Simulation summary

compound	space group	system	method	remark	result
amorphous HfO2 between TiN(001) electrodes	-	O atom (bonded to 4 Hf at 2.16 to 2.37 Å; 4.4 Å into the amorphous HfO2 from the electrode's outer plane) in a stack	LAK ΔSCF on r2SCAN geometries	atoms' shifts narrowly missed their lab check; one small model of the interface; the stack has a lower, rebuilt form; the shift's zero is unsure by a few tenths of an eV	ΔBE(O 1s) vs. the mean in amorphous HfO2 at 3–5.5 Å from the metal 0.39 eV
reaction Ru(C6H6)(chd)* → Ru(cyclo[CCHCHCHCHCH])(chd)* + H* on Ru(0001) precovered with 7.5 H per nm²	-	1.59 nm² cell, chd: 1,3-cyclohexadiene	optB88-vdW//rev-vdW-DF2	the same calculation in rev-vdW-DF2 missed its lab check on clean surfaces' barriers	reaction barrier measured from the adsorbed reactant 0.83 eV; transition-state energy relative to that on the clean surface, both referenced to the gas phase 0.26 eV
WC	P-6m2	-	r2SCAN	-	bulk electronic density of states at E_F 0.135 states/(eV atom)
gaseous SnH3(SH)	-	-	PBE0-D3(BJ)	-	coordination bond length Sn-H, central atom to ligand 1.707 Å; coordination bond length Sn-S, central atom to ligand 2.408 Å; intrinsic atomic orbital charge on the central Sn 0.69 e; atoms-in-molecules (AIM) charge of the central Sn atom 1.46 e
MoSi2	I4/mmm	free-standing 0.59 nm thick (101) film, 6 atomic layers, both faces Si-terminated and cut 0.99 Å above the next Mo layer, with 7.4 O atoms/nm² adsorbed in an ordered layer on the top face, 300 K, current along [1-1-1]	RPBE on rescaled r2SCAN geometries	not checked against measurements	width-normalised ballistic conductance for a chemical potential shift of -0.2 eV 3.58 G₀/nm; width-normalised ballistic conductance for a chemical potential shift of -0.1 eV 4.52 G₀/nm; width-normalised ballistic conductance for a chemical potential shift of +0.1 eV 2.81 G₀/nm; width-normalised ballistic conductance for a chemical potential shift of +0.2 eV 2.87 G₀/nm
amorphous In-Ga-Zn oxide (In:Ga:Zn = 1:2:1)	-	O atom (bonded to 1 In and 2 Ga; 2.04 Å from the defect) at interstitial H (charge +1; as a hydroxyl; nearest metals Ga at 2.5 Å, In at 2.7 Å, Zn at 2.7 Å, In at 2.9 Å and Ga at 2.9 Å)	r2SCAN	not checked against measurements; a learned potential made the glass; without the cell's charged background, about 0.2 eV higher per unit of positive charge; with the core hole its sign may differ	initial-state O 1s core-level shift (CLS) from the mean O binding energy in the defect-free film -0.26 eV; initial-state O 1s core-level binding energy shift relative to the same atom in the defect-free structure 0.17 eV
Ba3Al2Sn2	Immm	r2SCAN structure, axes a < b < c	r2SCAN + SOC	-	ballistic conductance per unit area across the (111) plane 0.185 ×10¹⁵ S/m²
Rh	Fm-3m	Sb_{Rh}	r2SCAN + defect scattering theory	-	residual resistivity increase per at.% of defects, dilute limit 3.47 μΩ cm per at.%
gas-phase dissociation ZnHPh⁻ → ZnPh + H⁻	-	-	ωB97M-V//ωB97X-D3(BJ)	not checked against measurements; the ion is at best metastable	dissociation energy at 0 K 2.41 eV
amorphous In-Ga-Zn-O (In:Ga:Zn = 1:1:2)	-	In atom (neighbours O at 2.05, 2.12, 2.19, 2.22, 2.26 and 2.35 Å; nearest metal Zn at 3.02 Å; 4.73 Å from the defect) at an O vacancy (charge +1; the missing O was bonded to 2 In and 2 Zn; nearest metals Zn at 1.9 Å, In at 2.0 Å, In at 2.5 Å, Zn at 3.0 Å and Ga at 3.4 Å)	r2SCAN	not checked against measurements; a learned potential made the glass; this method's Ga and In couplings were 30 to 70% too small in two measured radicals; the isotropic part lacks core polarization; this form is never the stable one in HSE06	¹¹⁵In Fermi contact hyperfine coupling 95.2 MHz; smallest-magnitude principal value of the ¹¹⁵In hyperfine tensor 92.6 MHz; ¹¹⁵In A-tensor principal value (middle by absolute value) 93.2 MHz; principal hyperfine parameter A_ii of ¹¹⁵In (largest in magnitude) 99.7 MHz
free pair of neutral rubidium and lanthanum atoms	-	lowest electronic state found, classical scattering, repulsive part of the potential, vs. center-of-mass energy	scalar-relativistic CCSD(T)	not checked against measurements	transport cross section at 100 eV 6.02 Å²; transport cross section at 300 eV 3.61 Å²
α-AlF3 (11-20)	-	reaction Al* + F* + Hacac(g) → Al(acac)* + HF(g) at a top Al atom (originally bonded to 5 F), A = 1.39 nm² per surface cell	HSE06-D3(BJ)//r2SCAN+rVV10	not checked against measurements	reaction energy for uptake of the ligand -1.51 eV